quadruple perovskite PbHg<sub>3</sub>Ti<sub>4</sub>O<sub>12</sub> (space group Im-3); r²SCAN; net magnetization: 0.00 μ_B/atom